Computed values

Calculations on interstitial H near the Si3N4/Si(111) interface (depth of 0.8 Å in amorphous Si3N4 from interface 2, 1 N neighbor(s) in charge state +1, 1 Si neighbor(s) in charge state -1) with TASK (remark: one site in one model; the H stays a proton, with its electrons on the stack's own atoms; the same calculation in HSE06 missed its lab check) yield an effective correlation energy U (charge 0) of 0.10 eV.
With DD-r2SCAN, we obtain for Re on Zn's site in wurtzite ZnO [P63mc] (net spin 1 μB at charge +4 and 2 μB at charge +3) (remark: an unsure charge correction; the carrier changes its orbital on the way; such barriers missed their lab check, and real ones can be far lower) a Marcus capture barrier (electron capture at charge +4) of 0.95 eV, a classical capture barrier from the configuration-coordinate curves (hole capture at charge +3) of 0.12 eV and a Marcus capture barrier (hole capture at charge +3) of 0.12 eV.
With HSE06 on r2SCAN geometries, we obtain for an O atom (of a hydroxyl; neighbours Ga at 1.97 Å (which has 5 O), In at 2.13 Å (4 O), In at 2.60 Å (6 O); H at 0.988 Å; 0.99 Å from the defect) at interstitial H (charge +1; as a hydroxyl; nearest metals Ga at 2.5 Å, In at 2.6 Å, In at 2.9 Å, In at 3.0 Å and In at 3.1 Å) in amorphous oxide of In and Ga in the atomic ratio 3:1 (remark: such values missed their lab check; a learned potential made the glass; the sign means little, as η is near 1) a quadrupole coupling C_Q of ¹⁷O of -5.22 MHz and a field-gradient asymmetry η of 0.91.
With DFT-r2SCAN, we obtain for a near-interface Ge vacancy in SiO2/Si0.75Ge0.25(001) (Si0.75Ge0.25 pseudomorphic to Si) (Si0.75Ge0.25 side of interface 2, d = 4.7 Å, NN = 1 Ge + 3 Si) (remark: one site in one model; one charge is only metastable; a nearby site is lower; a lower state of another sort isn't counted; the same calculation in HSE06 missed its lab check) a transition level above valence band of Si0.75Ge0.25 (+1/0) of -0.17 eV.
With DFT-r2SCAN, we obtain for In at the (11-22)[1-100] symmetric tilt grain boundary of hcp Ru (solute concentration at the boundary of 1 atom/0.95 nm²) (remark: not checked against measurements; the host has moments that may be an artifact) a free-surface segregation energy from a substitutional site in bulk Ru (negative if bound) (solute at its most stable site on either fracture surface) of -2.73 eV.
With r2SCAN molecular dynamics, we obtain for the recoil ejection of HfCl from the surface of reconstruction of clean monoclinic HfO2(001) in which 2 Cl were then put in place of O at 5.7 per nm² (E_recoil = 10.42 eV applied to HfCl as a whole, directed along the outward surface normal, 2 Hf-O and 3 Hf-Cl surface bonds, Hf 2.26 Å below the topmost atom, 1.06 nm² cell, 0 K, single trajectory) (remark: may be off, as the trajectory didn't conserve energy well) an angle of its flight from the normal (as the HfCl2O comes clear) of 37 degrees, a kinetic energy of its lateral motion (as the HfCl2O comes clear) of 0.17 eV, a kinetic energy of its rotation and vibration (as the HfCl2O comes clear) of 1.03 eV, a kinetic energy of the slab (as the HfCl2O comes clear) of 2.31 eV and a largest displacement in the slab (as the HfCl2O comes clear) of 1.38 Å.
Calculations on 2H-MoTe2 (space group P63/mmc) with S replacing 1% of the Te atoms (2.6×10²⁰ cm⁻³) (bulk layered material, ordered neutral dopants, lattice constants fixed at pristine r2SCAN+rVV10 values, SOC neglected) with TASK on r2SCAN+rVV10 geometries (remark: not checked against measurements) yield a number of free carriers per dopant in the host's bands of 0.00.
With RPBE, we obtain for an isolated Co adatom on one Ir layer pseudomorphic with Cu(111) (remark: the same calculation in r2SCAN+rVV10 missed its lab check on metal adatoms; probably depends on the cell's size; the added element's arrangement is assumed) an adsorption energy from the free atom (negative if bound) of -3.405 eV.
With rev-vdW-DF2, we obtain for SiH2Cl2* → SiHCl2* + H* on Si-terminated C54-TiSi2(111) with preadsorbed CH3CH(CH3)O at 4.4 nm⁻² (surface cell area 1.36 nm²) (remark: this method missed its lab check on clean surfaces' barriers; the layer has a lower arrangement that the search missed; the surface itself rearranges; counts from the reactant's rearranged layer; the top may be too high, as its layer is in a higher form than the reactant's; the search may have missed a lower arrangement of the layer; getting through the layer probably has a higher barrier) an energy of the transition state relative to the gas-phase reactant of 0.89 eV.
With DFT-r2SCAN, we obtain for Si on Ga's site next to interstitial N in wurtzite GaN [P63mc] (charge +1, Cs symmetry, local vibrational mode: the 7th highest of 11, mostly of atoms other than the defect's N and Si, in a phonon gap) a share of the mode's kinetic energy (on an N 1.78 Å from the defect's Si, the higher in share of 2 such) of 0.31, a share of the mode's kinetic energy (on an N 1.78 Å from the defect's Si, the lower in share of 2 such) of 0.29 and a share of the mode's kinetic energy (on an N 1.76 Å from the defect's Si) of 0.28.
With r2SCAN on r2SCAN+rVV10 geometries, we obtain for one H2O molecule in a-As2Se3 (one amorphous cell, at the diffusion path's bottleneck, nearest atom 2.43 Å from its center in the gas-free matrix, minimum penetrant–matrix distance H–Se 2.66 Å) (remark: not checked against measurements; a learned potential made the glass; a lower path may be missing) a barrier to permeation (highest point of the easiest path through the glass, relative to the free gas) of 0.27 eV and a barrier to diffusion (highest point of the easiest path through the glass, relative to the lowest site) of 0.75 eV.
With PBEsol on r2SCAN geometries, we obtain for one impact of a neutral 50 eV Ar atom on bare TiN(100) slab (incident at 30° from the normal, on a line that passes 0.06 Å from N at the top and 1.98 Å from Ti 0.2 Å below the top, slab at 0 K, at the moment of the greatest force on the projectile) (remark: not checked against measurements; one trajectory, not a mean) a potential energy (relative to the slab at rest and the projectile far away) of 17.25 eV.